We ran HSE06 on SrPdIn2Ga2 (Cmc21) and found that its mean atomic volume is 22.5 A^3/atom.
When Y4ZnAl3 (P4/mmm) is calculated with SG4, the bulk elastic modulus is 68 GPa.
We ran HSE06 on a neutral O interstitial in RhCu4 (I4/m) (30-atom cell) and found that its D(E) averaged from about 0.4 eV below to about 0.4 eV above E_F is 0.289 states/eV per atom.
We ran r2SCAN+D3(BJ) on Ta2Se3Te (P-6m2, no. 187) and found that its cell parameter a is 3.499 Å and its cell parameter along the c axis is 26.50 Å.
We ran HSE06 on α-quartz SiO2 (P3_221, no. 154) and found that its calculated largest energy gap near the Fermi level is 7.810 eV and its calculated HOMO-LUMO energy gap ΔE_HL is 7.810 eV. In experiments on it, the band gap is 8.9 eV (α-quartz).
When Al substituting for Hg (site 1 of 5) in Mg2Hg5Te7 (Cm) (1 in 15) is calculated with HSE06, the calculated largest energy gap near the Fermi level is 0.230 eV and the calculated HOMO-LUMO energy gap ΔE_HL is 0.000 eV.
When a (110) thin film of AgNbZr2 (≈7 Å thick, Ag → Cd substitution at the outermost Ag sites) is calculated with HSE12s, the calculated band gap E_g is 0.00 eV.
We ran PET-OMat-S (machine-learned potential) on the (11-20) surface of Sr2PdAl (R3m) (13.1 Å film) and found that its surface energy per unit area is 0.53 J/m^2.
We ran MACE-MPA-0 (machine-learned potential) on Ni6FeHf2 (C2/m, no. 12) and found that its isotropic shear modulus μ (Hill approximation) is 74.24 GPa, its VRH-averaged elastic modulus E is 195.3 GPa, its highest phonon frequency at q = 0 for the cell used in the calculation is 324.8 cm-1, its Poisson's ratio (Hill) is 0.315, its longitudinal wave velocity of the polycrystalline aggregate is 5.036 km s⁻¹ and its v_t (polycrystal) is 2.616 km s⁻¹.
When a neutral Ge-site vacancy (site 1 of 3) in CuPt3Y2Ge4 (P-4m2, no. 115) (supercell size: 30 atoms, reference: pure elements) is calculated with PBEsol, the ΔE_f is 1.20 eV.
When a neutral In-site vacancy (next to 3 N) in Ga3In3N4As2 (Cm, no. 8) (36-atom simulation cell) is calculated with r2SCAN+D4, the D(E) averaged from about 0.4 eV below to about 0.4 eV above E_F is 0.086 states/eV per atom.
When substitutional Al on the Zn site in ZnKSb (P-6m2, no. 187) (1/8 substitution) is calculated with HLE16 (remark: doubtful: the moment doesn't fit the electron count, so bands are partly filled on this k-mesh), the M_tot per cell is 0.737 Bohr magnetons and the maximum local spin moment is 0.132 Bohr magnetons.